SiCl2N(C(CH3)(NCH(CH3)2))(CH(CH3)2) adsorbed on Ni/Si-terminated NiSi(111) was studied in rev-vdW-DF2 (remark: this method missed its lab check), where its formation energy, gas references CH$_{4}$, NH$_{3}$, SiH$_{4}$, HCl and H$_{2}$ equals 2.56 eV.
polar orthorhombic (Pca21) ZrO$_{2}$ with Lu on 12.5% of the cation sites and compensating vacancies on 3.12% of the O sites (stress-free, one quasi-random Zr28Lu4O62 cell, single domain, axis 1 the long one and 3 along the polarization as counted from fluorite) was studied in r²SCAN+rVV10 (remark: not checked against measurements; uncertain, as one strain is very soft), where its piezoelectric charge constant d31 equals 2.9 pm/V, its piezoelectric charge constant d32 equals -5.2 pm/V, its piezoelectric charge constant d15 equals -1.5 pm/V and its piezoelectric charge constant d24 equals 24.4 pm/V.
near-interface V_O in a HfO$_{2}$/SiO$_{2}$/Si(110) heterostructure (0.9 Å into the amorphous HfO2 from interface 2, the first interface of SiO2 with HfO2, at a site bonded to 3 Hf, Fermi level at the VBM of Si, against O2 molecules) was studied in HSE (remark: one site in one model; a lower structure may be missing; not checked against measurements), where its E$_{form}$(q = +2) equals 4.77 eV.
a single ZrSe$_{2}$ sheet on a polar monolayer Ga$_{2}$Se$_{3}$ substrate of the α-In$_{2}$Se$_{3}$ structure type (1×1 on 1×1 cells, the polar layer strained to fit, the polar layer's dipole towards ZrSe2, which lies on its fourfold side) was studied in r²SCAN+rVV10 (remark: not checked against measurements; rough, as the gap is nearly or fully closed), where its interlayer binding energy equals 16.88 meV/Å², its perpendicular distance between facing atomic planes of neighbouring layers equals 3.140 Å and its areal density of electrons transferred from the polar layer to ZrSe$_{2}$ equals 2.18 ×10¹² cm⁻².
Within LAK, antifluorite Rh$_{2}$As (remark: not checked against measurements) is found to have a ballistic-limit conductance per cross-sectional area, current crossing the (001) plane of 0.750 ×10¹⁵ S/m², a ballistic-limit conductance per cross-sectional area, current crossing the (110) plane of 0.712 ×10¹⁵ S/m², a ballistic-limit conductance per cross-sectional area, current crossing the (111) plane of 0.724 ×10¹⁵ S/m² and an orientation-averaged ballistic conductance per unit area of 0.726 ×10¹⁵ S/m².
Within ωB97M-V//r²SCAN+rVV10, atomic O adsorbed on hydroxylated α-Al2O3(0001), with 5.1 terminal OH and 5.1 bridging OH per nm² (coverage 0.73 per nm²) (remark: not checked against measurements; a bond of the surface opens) is found to have a ΔE$_{ads}$ (negative means binding) of -1.65 eV and an E$_{ad}$ referenced to 0.5 O$_{2}$ of 1.03 eV.
Al/Co-terminated CoAl(110) bearing a Cp adlayer (0.91 nm² cell) was studied in RPBE//rev-vdW-DF2 (remark: not checked against measurements), where its adsorbate formation energy averaged over the layer, 1.1 nm⁻², with chemical potentials set by CH$_{4}$(g) and H$_{2}$(g) equals 6.41 eV, its adsorbate formation energy averaged over the layer, 2.2 nm⁻², with chemical potentials set by CH$_{4}$(g) and H$_{2}$(g) equals 6.47 eV, its adsorbate formation energy averaged over the layer, 3.3 nm⁻², with chemical potentials set by CH$_{4}$(g) and H$_{2}$(g) equals 6.86 eV and its adsorbate formation energy averaged over the layer, 4.4 nm⁻², with chemical potentials set by CH$_{4}$(g) and H$_{2}$(g) equals 7.05 eV.
Within r²SCAN with HSE06 band edges + a polaron self-interaction correction, Al in an interstitial position in rutile titanium dioxide (in the growth that favours it most, with chemical potentials relative to the elements of -2.71 eV for Al) (remark: a lower state may be missing; not checked against measurements) is found to have a defect formation energy at the valence band maximum (q = +2) of -4.91 eV.
Within rev-vdW-DF2//r²SCAN+rVV10, the reaction Ru(PhEt)(Et-chd) → Ru(PhEt)* + Et-chd* (Ru(PhEt)(Et-chd) = (1-ethyl-1,4-cyclohexadiene)(ethylbenzene)ruthenium) at a full inhibitor layer of butylphosphonic acid (bound by BuPO3H2 → PC4H10O3* + ½ H2; 5.7 per nm²) on bare Ru(0001) (1.57 nm² cell) (remark: not checked against measurements; a surface atom is drawn up, over an unknown barrier; from a constrained structure, not a true saddle; its electronic state is in doubt; the reference layer relaxed to a lower form) is found to have a ΔE$_{TS}$ (vs. separated reactants) of 6.84 eV and a TS energy on the inhibited surface relative to that on the uninhibited surface, each at its best site of 8.50 eV.
Within PBE0-D3(BJ)//ωB97X-D3(BJ), the gas-phase dissociative electron attachment e⁻ + InMe3(PMe3) → InMe2(PMe3) + CH3⁻ (remark: not checked against measurements) is found to have a 0 K thermochemical threshold energy of 2.77 eV.
Within HSE06-D3(BJ)//r²SCAN+rVV10 with a ωB97M-V cluster correction, the etch step Br2(g) → Br (near the surface, with no covalent bond to it) + Br (on its neighbour Si), with none of the surface's bonds parted, where Br isn't free, but shares its unpaired electron with Br, 2.9 Å away (the first reaction of Br2 near the Si-Si back bond of (*Si)2(*SiBr)SiBr) on Br-terminated Si(100)-(2×1), one Br per dimer atom (1.18 nm² cell) (remark: not checked against measurements) is found to have an adsorption energy of the unreacted molecule (negative = exothermic) of -0.26 eV.
A Ga atom (bonded to 3 As at 2.43 to 2.46 Å; 0.0 Å from the defect's centre; 1.3 Å into the In0.5Ga0.5As from the interface) at a Ga dangling bond (backed by three As) (charge +1; 1.3 Å into the In0.5Ga0.5As from the interface) in a stack of Al$_{2}$O$_{3}$ film on the In$_{0.5}$Ga$_{0.5}$As(110) substrate was studied in PBEsol ΔSCF on HSE06 geometries (remark: atoms' shifts narrowly missed their lab check; one small model of the interface; the alloy is an ordered stand-in), where its Ga 2p CLS vs. the mean BE in the defect-free In$_{0.5}$Ga$_{0.5}$As interior equals 0.55 eV, its gallium 2p chemical shift excluding final-state screening, referred to the average photoemission line inside the In$_{0.5}$Ga$_{0.5}$As without the defect equals 0.51 eV and its ΔE$_{B}$(Ga 2p), final-state component, referred to the average line inside the In$_{0.5}$Ga$_{0.5}$As in the defect-free structure equals 0.04 eV.